## CCrGeMn [P6<sub>3</sub>mc, #186]
PBE results
ρ: 7.14 g/cm³
energy above the convex hull of competing phases: 31 meV per atom
cohesive energy per atom: 4.98 eV per atom
density of states at the Fermi level: 0.52 per eV per atom

## Cl<sub>8</sub>Li<sub>6</sub>Ni [Fm-3m, #225], double counting: following, kelvin: 600
PBEsol+DMFT at 600 K, paramagnetic results
largest dynamically screened local magnetic moment along a single axis in the paramagnetic phase (DMFT): 1.9 μB

## HMnO<sub>4</sub>P [C2/c, #15]
r²SCAN+U results
formation energy per atom: -2.2 eV per atom

## Ca<sub>2</sub>K<sub>3</sub>S<sub>8</sub>U<sub>3</sub> [R-3m, #166]
r2SCAN results
largest site-resolved magnetic moment: 2.55 μB
magnetisation μ<sub>0M</sub>: 0.00 T
absolute value of the spin polarization at E<sub>F</sub>: 0.0 %
E(lowest non-FM order) − E(FM): -16 meV per magnetic atom

## CsO<sub>2</sub>Tl [P6<sub>3</sub>/mmc, #194]
r2SCAN results
electronic contribution to the dielectric constant from r2SCAN: 5.12

## Na2CoS2 [P-4m2, #115]
r2SCAN results
net magnetic moment μ: 0.0 Bohr magnetons per atom

## CsHS<sub>2</sub>V<sub>2</sub> [P4/mmm, #123], transition: Néel
r²SCAN linear response, mean field results
mean-field Néel temperature T_N from linear-response theory: 1594 K

## PaO2I [C2/m]
r²SCAN+rVV10 results
ρ: 7.37 g/cm³
energy above the convex hull of competing phases: 120 meV per atom
cohesive energy per atom: 6.49 eV per atom